formula & space group & theory & result \\
\hline
Al$_2$Ag$_3$Y & Cmmm & r²SCAN & C$_{44}$ 49.5 GPa; C$_{55}$ 49.7 GPa; C$_{66}$ 47.9 GPa \\
ordered Na$_{0.5}$Li$_{0.5}$BNH$_5$ & P$\bar{1}$ & r²SCAN & C$_{44}$ 9.9 GPa; C$_{55}$ 12.0 GPa; C$_{66}$ 2.9 GPa; C$_{14}$ -1.1 GPa; C$_{15}$ -3.0 GPa; C$_{16}$ 2.3 GPa \\
Al$_5$PtNiBa & Imm2 & r²SCAN & C$_{44}$ 45.1 GPa; C$_{55}$ 49.9 GPa; C$_{66}$ 76.8 GPa \\
GaV$_3$Hf$_2$ & R$\bar{3}$m & r²SCAN & C$_{11}$ 161 GPa; C$_{12}$ 75.8 GPa; C$_{13}$ 84.8 GPa; C$_{33}$ 248 GPa; C$_{44}$ 69.2 GPa; C$_{14}$ 15.6 GPa \\
Pd$_7$P$_3$ & R$\bar{3}$ & r²SCAN & C$_{15}$ -1.4 GPa \\
Co$_3$MgO$_6$ & C2 & r²SCAN+U & C$_{44}$ 50.5 GPa; C$_{55}$ 51.4 GPa; C$_{66}$ 125 GPa; C$_{15}$ -2.3 GPa; C$_{25}$ 8.7 GPa; C$_{35}$ 2.4 GPa \\
C$_{12}$H$_{14}$Cu$_3$N$_{16}$O$_6$ & P$\bar{1}$ & r²SCAN+rVV10 & C$_{45}$ -0.7 GPa; C$_{46}$ -0.9 GPa; C$_{56}$ 0.3 GPa \\
C9H14N3O10S3Sm & P-1 & r²SCAN+rVV10 & C$_{44}$ 11.8 GPa; C$_{55}$ 8.7 GPa; C$_{66}$ 13.3 GPa; C$_{14}$ 5.6 GPa; C$_{15}$ -1.6 GPa; C$_{16}$ 4.1 GPa \\
BaS$_2$ (barium disulfide) & C2/c & r²SCAN+rVV10 & C$_{11}$ 70.6 GPa; C$_{12}$ 26.9 GPa; C$_{13}$ 29.4 GPa; C$_{22}$ 52.1 GPa; C$_{23}$ 33.1 GPa; C$_{33}$ 61.7 GPa \\
ordered EuI$_{1.5}$Br$_{0.5}$ & P3m1 & r²SCAN+rVV10 & C$_{11}$ 27.8 GPa; C$_{12}$ 9.4 GPa; C$_{13}$ 9.2 GPa; C$_{33}$ 17.1 GPa; C$_{44}$ 6.2 GPa; C$_{14}$ -0.1 GPa \\
GdNiSb & F-43m & r²SCAN & C$_{11}$ 202 GPa; C$_{12}$ 42.0 GPa; C$_{44}$ 45.4 GPa \\
Zr$_8$N$_7$ & C2/m & r²SCAN & C$_{44}$ 151 GPa; C$_{55}$ 146 GPa; C$_{66}$ 135 GPa; C$_{15}$ -19.0 GPa; C$_{25}$ 22.5 GPa; C$_{35}$ 0.5 GPa \\
NiCoZrHf & Amm2 & r²SCAN & C$_{44}$ 9.5 GPa; C$_{55}$ 67.5 GPa; C$_{66}$ 75.1 GPa \\
Mo$_2$NbSi$_6$ & C222 & r²SCAN & C$_{44}$ 155 GPa; C$_{55}$ 161 GPa; C$_{66}$ 168 GPa \\
CrAu5 & C2/m & r²SCAN & C$_{11}$ 198 GPa; C$_{12}$ 126 GPa; C$_{13}$ 111 GPa; C$_{22}$ 187 GPa; C$_{23}$ 121 GPa; C$_{33}$ 200 GPa \\
Ga$_2$Ca$_3$N$_4$ & C2/m & r²SCAN & C$_{11}$ 197 GPa; C$_{12}$ 49.7 GPa; C$_{13}$ 62.8 GPa; C$_{22}$ 216 GPa; C$_{23}$ 54.6 GPa; C$_{33}$ 238 GPa \\